Simulation summary

ScLa₂CaSe₄ [No. 10]; r2SCAN+rVV10; number of 5d electrons per lanthanum atom in filled states: 2.2; number of 4f electrons per lanthanum atom in filled states: 0.2; normalized first moment of the occupied La 4f projected density of states about E_F: -2.54 eV; number of 3d electrons per scandium atom in filled states: 1.8; normalized first moment of the occupied Sc 3d projected density of states about E_F: -3.04 eV; number of 4p electrons per selenium atom in filled states: 4.7
Th₃Si₂ [No. 127]; DFT (r2SCAN); number of 6d electrons per thorium atom in filled states: 2.9; normalized first moment of the occupied Th 6d projected density of states about E_F: -1.69 eV; number of 5f electrons per thorium atom in filled states: 0.4; normalized first moment of the occupied Th 5f projected density of states about E_F: -1.26 eV; number of 3p electrons per silicon atom in filled states: 2.7; normalized first moment of the occupied Si 3p projected density of states about E_F: -2.34 eV
Fe₂Rb₄S₅ [No. 2]; hybrid DFT (HSE06); calculated direct gap E_g^dir: 2.56 eV
W₃Al₂O₁₂ [No. 60]; DFT (r2SCAN); second-order elastic constant C44: 52.6 GPa; second-order elastic constant C55: 35.6 GPa; second-order elastic constant C66: 33.0 GPa
RhFr₄O₄ [No. 12]; hybrid DFT (HSE06); calculated bandgap energy: 2.4 eV
CuY₂Si [No. 38]; DFT (r2SCAN); real permittivity ε′ at 633 nm: 0.36; Im(ε) at 633 nm: 16
Ti2Cu2Ga [P4/mbm]; DFT (r2SCAN) (remark: metallic, and in good metals electrons carry most of the heat); K/μ: 2.42; longitudinal speed of sound: 5.63 km s⁻¹; sound velocity v_T (shear mode): 2.91 km s⁻¹; mean sound velocity v_m: 3.25 km s⁻¹; Debye temperature T_D: 397 K; κ_L,min: 1.1 W m-1 K-1
Mg4Au2In [R-3m]; DFT (r2SCAN); bulk modulus B_0: 64 GPa
Ni₃Li₂F₈ [No. 12]; hybrid DFT (HSE06); calculated bandgap energy: 6.1 eV
ZnPd₁₂Mg₃ [No. 123]; DFT (r2SCAN); absorptive part ε_2 of the interband dielectric function averaged from 800 to 2500 nm: 34
Pm₂NdK₃Te₆ [No. 12]; hybrid DFT (HSE06) (remark: 4f levels left out); calculated bandgap energy: 1.9 eV
LiMgHgBi [F-43m]; hybrid DFT (HSE06); calculated direct gap E_g^dir: 0.14 eV; calculated SOC-corrected band gap: 0.00 eV